Simulation summary

Within DFT-HSE06, LaPtAs (#109) (+3% equibiaxial strain in (110)) is found to have a density of states within about 0.2 eV of the Fermi energy of 0.325 states/eV per atom, a ΔE vs. the undeformed cell of 21.99 meV atom⁻¹ and an average of the two in-plane principal stresses (tension taken as positive) of 4.930 GPa.